[r²SCAN] RbPaO₃ in R3̄, rhombohedral: total magnetic moment per atom = 0.0 Bohr magnetons per atom
[r²SCAN] strontium gallium tantalate (Sr₂GaTaO₆) in I4/m, tetragonal: total magnetic moment per atom = 0.0 Bohr magnetons per atom
[r²SCAN] CaMgSn2O6 in R3: total magnetic moment per atom = 0.0 Bohr magnetons per atom
[r2SCAN+rVV10] barium thorate (BaThO₃) in Pnma, orthorhombic: total magnetic moment per atom = 0.0 Bohr magnetons per atom
[r²SCAN] LuCoIr₂B₂ in Cmmm, orthorhombic: total magnetic moment per atom = 0.0 Bohr magnetons per atom
[r²SCAN] calcium thiosilicate (Ca₂SiS₄) in Fd3̄m, cubic: total magnetic moment per atom = 0.0 Bohr magnetons per atom
[r²SCAN] Pd₅SbP in P4/mmm, tetragonal: total magnetic moment per atom = 0.0 Bohr magnetons per atom
[PBE] VNi in P4/mmm, tetragonal: total magnetic moment per atom = 0.0 Bohr magnetons per atom